Calculations on a dilute solid solution of antimony in Hf4N3 (R3m) with r2SCAN yield a Hf-site substitutional solution enthalpy of Sb of 1.04 eV, a Hf-site substitutional solution enthalpy of Sb at solute saturation of 1.92 eV and a ΔV per Sb-for-Hf substitution of 7.1 Å3.